r²SCAN+rVV10 gives Mg2AlV2O6 (C2/m) a maximum local moment m_max of 1.84 μB, a Js of 0.00 T, an absolute value of the spin polarization at EF of 0.0 % and an E(lowest non-FM order) − E(FM) of -41.6 meV per magnetic atom. r2SCAN meta-GGA gives cubic LiGdScAl (F-43m) a formation energy per atom of -0.22 eV atom⁻¹. r2SCAN meta-GGA predicts that tetragonal ZnCN2 (I-42d) has a calculated density of 3.35 g/cm3, an energy above the lowest-energy combination of other phases of -131 meV atom⁻¹ and a cohesive energy Ec of 4.81 eV atom⁻¹. r²SCAN+rVV10 predicts that monoclinic SbB3O6 (C2) has a volume of 10.7 A^3/atom. HSE06 hybrid DFT gives rhombohedral Cs2LiAlF6 (R-3m) a theoretical bandgap of 9.59 eV. r2SCAN meta-GGA gives orthorhombic MgCuP (Pnma) a calculated density of 4.48 g/cm3, an energy above the lowest-energy combination of other phases of -15 meV atom⁻¹ and a cohesive energy Ec of 3.51 eV atom⁻¹. HSE06 hybrid DFT gives orthorhombic K2SrCdSb2 (Pmc2_1) a theoretical direct gap Eg^dir of 0.86 eV. r2SCAN meta-GGA predicts that hexagonal Cr2RhIr (P6_3/mmc) has a volume of 13.7 A^3/atom.